monoclinic hafnium oxide, complex of an interstitial hydrogen atom and an interstitial nitrogen atom (H$_{i}$–N$_{i}$), overall spin moment 1 μB when the defect charge is +1, 0 μB when it is 0, metastable arrangement when it is +1; HISS (remark: one charge is never the lowest (negative U)); mass-weighted atomic displacement between the relaxed +1 and 0 charge states: 4.58 amu^½ Å; max. atomic displacement, +1/0: 0.50 Å
Al(CH$_3$)$_2$F adsorbed on the Mo(321) surface; RPBE//rev-vdW-DF2 (remark: the same calculation in rev-vdW-DF2 missed its lab check); E$_{ads}$ (negative if bound): -1.30 eV; E$_{form}$ using solid Al and CH$_4$, HF and H$_2$ gases as references: -1.26 eV
gas-phase reaction Nb(O)Et3 → Nb(O)Et2 + Et; a collision-limit estimate on PBE0-D3(BJ) (remark: not checked against measurements); log10 of an upper bound on the high-pressure rate constant in s⁻¹ at 200 °C: -9.2; log10 of an upper bound on the high-pressure rate constant in s⁻¹ at 300 °C: -4.3; log10 of an upper bound on the high-pressure rate constant in s⁻¹ at 400 °C: -0.9
amorphous oxide with a metal composition of In:Ga:Zn = 1:3:6, Ga atom (neighbours O at 1.85, 1.88 and 1.90 Å; nearest metal In at 3.06 Å; 2.57 Å from the defect) with the most spin in its sphere at an O vacancy holding one H (charge 0; as H on metal; the missing O was bonded to 2 In, 1 Ga and 1 Zn; nearest metals In at 1.9 Å, Zn at 2.0 Å, Ga at 2.6 Å, In at 2.6 Å and Zn at 3.0 Å); LAK on r2SCAN geometries (remark: a learned potential made the glass; this form is never the stable one in HSE06); l = 0 component of the spin population in the atom's PAW augmentation sphere: 0.138 electrons; n$_p$↑ − n$_p$↓ within the atomic PAW sphere: 0.117 electrons; local d spin magnetization in the PAW sphere: 0.001 electrons
methylated amorphous SiO2 (a model of SiOCH), with 2.8 Si-CH3 and 1.4 OH per nm², reaction C-H* + RuO4 → C-(RuO4·H)* at a full inhibitor layer of (dimethylamino)dimethyl(octyl)silane (bound by SiMe2(nOct)(NMe2) + H* → SiC10H23* + C2H7N; 0.7 per nm²), 1.45 nm² cell, gas at 10 Pa; transition-state theory on optB88-vdW//r2SCAN+rVV10 (remark: not checked against measurements; an unconfirmed saddle; one patch of a glass that a learned potential made; the slab may have a lower form; with estimated vibrations); base-10 logarithm of the unimolecular rate constant from the adsorbed state in s⁻¹ at 250 °C: 1.2
BH3 adsorbed on Si(100)-(2×1), with one H on each dimer atom, coverage 0.85 per nm², intact; r2SCAN+rVV10 (remark: not checked against measurements; counts from the monomer, though the vapour can be largely dimers); adsorption energy E$_{ads}$ (negative = exothermic): -0.86 eV
HfZrO4 (space group Pc), interstitial Au, an ordered alloy, in the lowest form on its migration path; DFT-PBEsol (remark: depends on the cell's size; a rival form or path lies close; not checked against measurements); lowest eigenvalue of the elastic dipole tensor in charge state +3, with the Fermi level at the VBM (positive for lattice expansion): 21.4 eV; middle principal elastic dipole moment at charge +3, Fermi level at VBM (sign convention: positive expands the crystal): 24.0 eV; largest eigenvalue of the defect force-dipole tensor at charge +3, with the Fermi level at the valence band edge (positive when the defect expands the lattice): 43.9 eV
amorphous oxide with a metal composition of In:Ga:Zn = 10:1:1, In atom (bonded to 5 O; 2.80 Å from the defect) at interstitial H (charge +1; as a hydroxyl; nearest metals In at 2.5 Å, In at 2.6 Å, In at 2.8 Å, In at 2.9 Å and In at 2.9 Å); HSE06 on r2SCAN geometries (remark: such values missed their lab check, which had only other elements; a learned potential made the glass; the structure isn't a minimum in HSE06; includes a lasting rearrangement of the glass); ¹¹⁵In NMR quadrupolar coupling parameter C_Q: 195 MHz